Calculated properties

Formula, Case, Theory, Remark, Result
CF3C(O)CC(CF3)O* on Rh(100), -, rev-vdW-DF2, this method missed its lab check, "reaction energy of formation from gaseous H2O, CH4, HF and H2 8.13 eV"
O-site F in amorphous In-Ga mixed oxide ([In]:[Ga] = 1:5), "at an O site with original Ga–O bond lengths of 1.84, 1.84 and 1.92 Å, EF at the CBM, referenced to ½F2 and ½O2", HSE06 (relaxed in HSE06), a learned potential made the glass; not checked against measurements; one site in one model; it settled at another place or with other bonds; includes a lasting rearrangement of the glass, "E_form, charge state +1 0.07 eV"
CCH2CHCC* on Ir(100), -, r2SCAN+rVV10//rev-vdW-DF2, the same calculation in rev-vdW-DF2 missed its lab check, ΔEf [CH4(g)/H2(g) reference] 4.80 eV
CH3O on Ru(0001) with 9.8 preadsorbed O atoms per nm², simulation cell of 1.02 nm² in the surface plane, r2SCAN+rVV10//rev-vdW-DF2, the same calculation in rev-vdW-DF2 missed its lab check on clean surfaces, "reaction energy to form it from the gases CH4, H2O and H2 0.64 eV; change in E_ads with respect to the pristine surface (positive = less strongly bound) 0.31 eV"